{"compound": "Hf4Co2NiPt", "space_group": "Pm", "system": "at 5 GPa", "method": "MACE-MPA-0 (machine-learned potential)", "cell volume per atom [Å³ per atom]": 16}
{"compound": "Ta7Pt6", "space_group": "R-3m", "method": "DFT-PBEsol", "cell volume per atom [Å³ per atom]": 16}
{"compound": "MnCoPd₂Ni₂", "space_group": "P2/m", "method": "DFT-PBEsol", "cell volume per atom [Å³ per atom]": 12}
{"compound": "AgO₂F", "space_group": "C222₁", "method": "DFT (LDA)", "cell volume per atom [Å³ per atom]": 12}
{"compound": "TbPtC₂", "space_group": "Amm2", "method": "SevenNet-0 (machine-learned potential)", "cell volume per atom [Å³ per atom]": 14}
{"compound": "Ga₃AlPAs₃", "space_group": "Pmm2", "method": "r2SCAN+SOC", "cell volume per atom [Å³ per atom]": 22}
{"compound": "Zr₂BiAs", "space_group": "R3̄m", "method": "DFT (LDA)", "cell volume per atom [Å³ per atom]": 22}
{"compound": "Cu2MnGeS4", "space_group": "I-42m", "system": "+2% biaxial strain in the (001) plane", "method": "SCAN", "cell volume per atom [Å³ per atom]": 19}
{"compound": "Hf3Nb2O10", "space_group": "R-3m", "method": "DFT-PBEsol", "cell volume per atom [Å³ per atom]": 10}
{"compound": "SrPdCu₄", "space_group": "P6̄m2", "system": "(0001)-plane biaxial strain: +1.5%", "method": "PET-MAD-S 1.6 (machine-learned potential)", "cell volume per atom [Å³ per atom]": 17}
{"compound": "RuCoNi₂Si₈", "space_group": "R3̄m", "method": "HISS", "cell volume per atom [Å³ per atom]": 13}
{"compound": "Sn2Zn2SeTe3", "space_group": "Cmmm", "method": "PET-OMAD-S (machine-learned potential)", "cell volume per atom [Å³ per atom]": 26}